Calculated properties

| compound | case | method | remark | result |
|---|---|---|---|---|
| the reaction N2O* → NO* + N* on Ru(0001) precovered with 1.9 (EtCp) per nm² | 1.59 nm² cell | harmonic transition-state theory on rev-vdW-DF2 | this method missed its lab check on clean surfaces' barriers | log10 of the forward rate constant in s⁻¹ at 200 °C 11.4; log10 of the forward rate constant in s⁻¹ at 300 °C 11.7; log10 of the forward rate constant in s⁻¹ at 400 °C 11.9; log10 of the backward rate constant in site⁻¹ s⁻¹ at 300 °C and unit coverages -5.0; log10 of the reactive uptake coefficient at 300 °C, excluding site blocking by the layer 0.0 |
| reaction Mo((CH3)3CN)2(N(CH3)2)2* → Mo((CH3)3CN)(N(CH3)2)2* + (CH3)3CN* on Mo(110) precovered with 3.4 N(CH3)2 per nm² | surface cell area 1.75 nm² | harmonic transition-state theory on optB88-vdW//rev-vdW-DF2 | the same calculation in rev-vdW-DF2 missed its lab check on clean surfaces' barriers; may be too fast, as any rise to the separated fragments isn't counted | log10 of the forward rate constant in s⁻¹ at 200 °C -9.6; log10 of the forward rate constant in s⁻¹ at 300 °C -7.0; log10 of the forward rate constant in s⁻¹ at 400 °C -5.3; log10 of the reactive uptake coefficient at 300 °C, excluding site blocking by the layer -18.7 |